First-principles data

Calculations on the (10-10) hexagonal Hf2IrAl3 surface [P63/mmc, #194] (film 13.5 angstroms in thickness) with DFT (LDA) yield a work function Φ of 3.68 eV. Calculations on the (010) surface of Pd2Au3In8 [Cmmm] (13.0 Å film) with N12 yield a work function Φ of 4.00 eV. Calculations on the (110) surface of Ag9Cu [Pmmm] (4.6 Å film) with DFT (r2SCAN) yield a work function Φ of 4.56 eV. Calculations on the (100) tetragonal Nb2MoGa2 surface [P4/mbm, #127] (film 13.5 angstroms in thickness) with DFT (r2SCAN) yield a work function Φ of 4.29 eV. With hybrid DFT (HSE06), we obtain for the (010) surface of Ni2GaS3 [Cc] (16.2 Å film) a work function Φ of 5.62 eV. Calculations on the (100) orthorhombic HfCoSi2 surface [Cmcm, #63] (film 9.3 angstroms in thickness) with GAM yield a work function Φ of 4.33 eV. Calculations on the (11-20) hexagonal RuCo2Ni surface [P-6m2, #187] (film 5.1 angstroms in thickness) with DFT-PBEsol yield a work function Φ of 4.60 eV. Calculations on the (001) tetragonal Co8In surface [I4/mmm, #139] (film 7.1 angstroms in thickness) with hybrid DFT (HSE06) (remark: doubtful: the cells may be in different spin or electronic states, so their differences needn't come from the stated change) yield a work function Φ of 4.07 eV. Calculations on the (100) surface of Ir4Pt5 [I4/mmm] (4.1 Å film) with hybrid DFT (HSE06) yield a work function Φ of 5.24 eV. With HISS, we obtain for the (11-20) trigonal Zr3Ta2AlC2 surface [P3m1, #156] (film 4.7 angstroms in thickness) a work function Φ of 3.49 eV. Calculations on the (100) monoclinic Sn5Se5S surface [C2/m, #12] (film 12.2 angstroms in thickness) with DFT (LDA) yield a work function Φ of 5.32 eV. With HSEsol, we obtain for the (110) orthorhombic MgY3Pd2CuAl2 surface [Amm2, #38] (film 3.8 angstroms in thickness) a work function Φ of 2.85 eV. Calculations on the (11-20) hexagonal Cu3Sn surface [P63/mmc, #194] (film 5.5 angstroms in thickness) with hybrid DFT (HSE06) (remark: doubtful) yield a work function Φ of 4.22 eV. Calculations on the (010) surface of RhCoCuAl3 [Amm2] (6.2 Å film) with MS-B86bl yield a work function Φ of 4.70 eV. With DFT-PBEsol, we obtain for a (100) film of YAu (ca. 11 Å thick) a work function Φ of 3.41 eV. With DFT (r2SCAN), we obtain for the (010) orthorhombic Ta4Pd surface [Fmmm, #69] (film 9.0 angstroms in thickness) a work function Φ of 4.67 eV. With DFT (LDA), we obtain for the (110) monoclinic Sr2Pd2Zn3 surface [C2/m, #12] (film 11.4 angstroms in thickness) a work function Φ of 2.31 eV. With DFT-PBEsol, we obtain for a (110) film of Sc2HfCu (about 9 Å thick (on the ordered crystal's own axes)) a work function Φ of 3.35 eV. With TM, we obtain for the (001) tetragonal ZrNiSi surface [P4/nmm, #129] (film 12.7 angstroms in thickness) a work function Φ of 3.05 eV. With hybrid DFT (HSE06), we obtain for the (10-10) trigonal Ti6Pb2O surface [P-3m1, #164] (film 20.6 angstroms in thickness) a work function Φ of 4.05 eV. Calculations on the (11-20) surface of C40 TaSi2 [P6422] (3.2 Å film) with HSEsol yield a work function Φ of 4.47 eV. Measurements on TaSi2 (P6222) find a work function of 4.71 eV (298 K). With DFT (r2SCAN), we obtain for a (001) film of Au5Cu4 (ca. 7 Å thick) (remark: doubtful) a work function Φ of 4.72 eV. Calculations on the (110) orthorhombic NbW3Mo2 surface [Imma, #74] (film 8.1 angstroms in thickness) with rev-vdW-DF2 yield a work function Φ of 4.10 eV. Calculations on a (110) film of Ca2PdAu (approx. thickness 10 Å, Ba instead of the outermost Ca) with hybrid DFT (HSE06) yield a work function Φ of 1.99 eV. Calculations on phosphorus incorporated on the sulfur sublattice in a sheet of NbS2 (1 out of 24) with hybrid DFT (HSE06) (remark: doubtful) yield a work function Φ of 5.51 eV. Calculations on the (110) rutile VO2 surface [P42/mnm, #136] (film 9.6 angstroms in thickness) with DFT (r2SCAN) yield a work function Φ of 5.73 eV. In the lab, VO2 (P21/c) shows a work function of 4.81 eV. With hybrid DFT (HSE06), we obtain for a (001) film of Ag2Cu3Al (roughly 13 angstroms thick, using the ordered phase's crystallographic axes, outermost silver atoms replaced by platinum) a work function Φ of 4.85 eV. Calculations on the (100) tetragonal TaFe2Pt surface [I-4m2, #119] (film 5.6 angstroms in thickness) with DFT-PBEsol yield a work function Φ of 4.62 eV. Calculations on the (110) tetragonal Ti3W2Zn surface [P4/mmm, #123] (film 4.5 angstroms in thickness) with hybrid DFT (HSE06) yield a work function Φ of 4.55 eV. With HISS, we obtain for the (0001) surface of Pt3Te8 [R-3] (10.8 Å film) a work function Φ of 4.93 eV. Calculations on the (101) surface of Ti5Co4Cu [P4/mmm] (11.5 Å film) with DFT (r2SCAN) (remark: doubtful) yield a work function Φ of 3.92 eV. With DFT (r2SCAN), we obtain for the (11-20) rhombohedral HfZr2NbN4 surface [R3m, #160] (film 6.4 angstroms in thickness) a work function Φ of 3.00 eV.